DFT results

Task: estimate the PBEsol+DMFT result for Ca<sub>2</sub>Mn<sub>3</sub>As<sub>2</sub>O<sub>2</sub> (I-4m2, No. 119).
Answer: highest long-lived on-site d-electron moment in the paramagnetic (PM) phase 4.476 μB and largest unscreened (instantaneous) d-shell local moment 4.534 μB